Calculated properties

1. As dangling bond (backed by one As, one Ga and one In) with added H near the interface of Al2O3 on As-terminated In0.5Ga0.5As(001), depth 1.3 Å in In₀.₅Ga₀.₅As from interface 2, between its lower As-terminated (001) face and Al₂O₃: HISS (remark: one site in one model; a lower structure may be missing; not checked against measurements) passivation reaction energy (negative if exothermic) exchanging atoms with H2 molecules (Fermi level at mid-gap of In0.5Ga0.5As) -0.32 eV
2. 2 H added to a Ga vacancy near the interface of a-HfO₂ deposited on a-InGa₃Zn₂O₈, d_int = 3.0 Å (in a-InGa₃Zn₂O₈, from interface #1): DFT (r2SCAN) (remark: one site in one model; includes a wider rearrangement of the stack; the passivant doesn't stay bonded at the defect; an unsure charge correction; not checked against measurements) passivation reaction energy (negative if exothermic) exchanging atoms with H2 molecules (Fermi level at mid-gap of amorphous InGa3Zn2O8) -3.61 eV
3. titanium on the gallium site with added hydrogen near the interface of a-Al₂O₃ on a-InGa₃Zn₂O₈, d_int = 2.2 Å (in a-InGa₃Zn₂O₈, from interface #1): HISS (remark: one site in one model; not checked against measurements) passivation reaction energy (negative if exothermic) exchanging atoms with H2 molecules (Fermi level at mid-gap of amorphous InGa3Zn2O8) -1.79 eV
4. O vacancy with added H near the interface of orthorhombic Hf0.5Zr0.5O2(100) on amorphous SiO2, located 0.7 Å inside the orthorhombic Hf₀.₅Zr₀.₅O₂ layer from interface 1: HISS (remark: one site in one model; the passivant doesn't stay bonded at the defect; includes a wider rearrangement of the stack; its depth differs with its charge; not checked against measurements) passivation reaction energy (negative if exothermic) exchanging atoms with H2 molecules (Fermi level at mid-gap of orthorhombic Hf0.5Zr0.5O2) -1.38 eV
5. Si dangling bond (backed by two Si and one O) with added H near the interface of HfO2/SiO2 on Si(001) (model 2), at a depth of 0.6 Å in Si, measured from interface 1 between its upper (001) face and SiO₂: HISS (remark: one site in one model; a lower structure may be missing; the same calculation in HSE06 missed its lab check) passivation reaction energy (negative if exothermic) exchanging atoms with H2 molecules (Fermi level at mid-gap of Si) -1.45 eV
6. Ga dangling bond (backed by three N) with added H near the interface of SiO2 on the polar faces of Al0.25Ga0.75N, Al₀.₂₅Ga₀.₇₅N side of interface 1 with SiO₂ (Al₀.₂₅Ga₀.₇₅N(0001), metal polarity), distance 0.5 Å: hybrid DFT (HSE06) (remark: one site in one model; a lower structure may be missing; the passivant doesn't stay bonded at the defect; the defect moves or rebonds away from this site; not checked against measurements) passivation reaction energy (negative if exothermic) exchanging atoms with H2 molecules (Fermi level at mid-gap of Al0.25Ga0.75N) -0.02 eV
7. Mg substituting for Ga together with added H near the amorphous SiO₂/amorphous InGaZnO₄ interface (structural model 2), d_int = 3.9 Å (in a-InGaZnO₄, from interface #1): hybrid DFT (HSE06) (remark: one site in one model; not checked against measurements) passivation reaction energy (negative if exothermic) exchanging atoms with H2 molecules (Fermi level at mid-gap of amorphous InGaZnO4) -2.15 eV
8. an O vacancy with added 2 H near the interface of amorphous Al2O3 on amorphous In3GaZn2O8, 0.4 Å into the amorphous Al2O3 from interface 2: hybrid DFT (HSE06) (remark: one site in one model; a nearby site is lower; a lower state of another sort isn't counted; includes a wider rearrangement of the stack; a lower structure may be missing; the passivant doesn't stay bonded at the defect; the defect moves or rebonds away from this site; its depth differs with its charge; not checked against measurements) passivation reaction energy (negative if exothermic) exchanging atoms with H2 molecules (Fermi level at mid-gap of amorphous In3GaZn2O8) -2.16 eV
9. a regular C-C bond with added 2 H near the interface of SiO2 on the polar faces of 4H-SiC (model 4), 1.1 Å into the 4H-SiC from interface 1, the Si face, (0001), of 4H-SiC against SiO2: HISS (remark: one site in one model; the defect moves or rebonds away from this site; not checked against measurements) passivation reaction energy (negative if exothermic) exchanging atoms with H2 molecules (Fermi level at mid-gap of 4H-SiC) -0.32 eV
10. tungsten on the gallium site with added hydrogen near the interface of a-Al₂O₃ on a-InGaZnO₄, d_int = 6.7 Å (in a-InGaZnO₄, from interface #1): DFT (r2SCAN) (remark: one site in one model; includes a wider rearrangement of the stack; not checked against measurements) passivation reaction energy (negative if exothermic) exchanging atoms with H2 molecules (Fermi level at mid-gap of amorphous InGaZnO4) -1.38 eV
11. regular Si-Si bond with added H near the interface of Si4O5N2 on Si(001), 1.0 Å deep in Si, measured from interface 1: HISS (remark: one site in one model; the passivant doesn't stay bonded at the defect; not checked against measurements) passivation reaction energy (negative if exothermic) exchanging atoms with H2 molecules (Fermi level at mid-gap of Si) 0.28 eV
12. aluminum on the indium site with added hydrogen near the interface of a-HfO₂ on a-In₃GaZn₂O₈, d_int = 1.5 Å (in a-In₃GaZn₂O₈, from interface #1): DFT (r2SCAN) (remark: one site in one model; the passivant doesn't stay bonded at the defect; its depth differs with its charge; not checked against measurements) passivation reaction energy (negative if exothermic) exchanging atoms with H2 molecules (Fermi level at mid-gap of amorphous In3GaZn2O8) -1.64 eV